According to DFT-r2SCAN, the (110) surface of Ba2ZnIn in Fm-3m (14.5 Å film) has a surface energy of 0.5 J/m².
At the DFT-PBEsol level, a (10-10)-oriented surface of Sc4Rh2NiGa in R-3m, #166 (6.5 Å slab) shows a surface energy of 1.7 J/m².
At the SevenNet-l3i5 (machine-learned potential) level, the (100) surface of Pt2GeSi in Pmma (7.3 Å film) shows a surface energy of 0.7 J/m².
At the PET-MAD-S 1.6 (machine-learned potential) level, the (110) surface of Y2ZnIn in P4/mmm (10.1 Å film) shows a surface energy of 1.1 J/m².
At the SevenNet-0 (machine-learned potential) level, the (11-20) surface of Ga3AlP2Sb2 in R3m (8.2 Å film) shows a surface energy of 0.4 J/m².
According to DFT-r2SCAN, a (11-20)-oriented surface of TiPdGe in P63mc, #186 (8.4 Å slab) has a surface energy of 1.8 J/m².
At the r2SCAN+SOC level, a (101)-oriented surface of Pd3ZnIn2 in P4/mmm, #123 (12.0 Å slab) (remark: doubtful: it includes the strain energy of another functional's geometry) shows a surface energy of 1.3 J/m².
According to EAM (force field), a (110)-oriented surface of Ti5TaCo4 in P4/mmm, #123 (6.3 Å slab) has a surface energy of 1.7 J/m².
According to SOGGA, the (101) surface of Y5Ag in P4/mmm (13.6 Å film) (remark: doubtful: it includes the strain energy of another functional's geometry) has a surface energy of 1.2 J/m².
According to PET-MAD-S 1.6 (machine-learned potential), a (11-20)-oriented surface of Cs2AgAuTe2 in P-6m2, #187 (4.7 Å slab) has a surface energy of 0.2 J/m².
According to r2SCAN+rVV10, the (010) surface of La3Ni4Si2 in C2/m (6.0 Å film) has a surface energy of 1.6 J/m².
According to DFT-r2SCAN, a (10-10)-oriented surface of LiYbCu2P2 in P-3m1, #164 (3.4 Å slab) has a surface energy of 1.6 J/m².